Simulation summary

The initial uptake of HfCl4 after the inhibitor benzaldehyde (100 Pa; a layer with a one-molecule gap in each cell wherever it stays) on bare Ru(0001) versus amorphous HfO2 with 6.7 OH per nm² (precursor at 10 Pa) was studied in transition-state theory on optB88-vdW//r2SCAN+rVV10 (no better than guessing on published processes) (remark: r2SCAN+rVV10 missed its lab check on sticking probabilities; first steps on ideal surfaces, not a film's selectivity; one patch of a glass that a learned potential made; the limits are for a further step that takes 1 s or no time; this approach missed its lab check on selectivity; uptake on HfO2 may be too high; uptake on Ru(0001) may be too high), where its lower bound on the base-10 logarithm of the uptake rate on Ru(0001) relative to HfO2 at 350 °C equals -3.4 and its upper bound of log_10(r_Ru(0001)/r_HfO2), r = uptake rate, at 350 °C equals -0.1.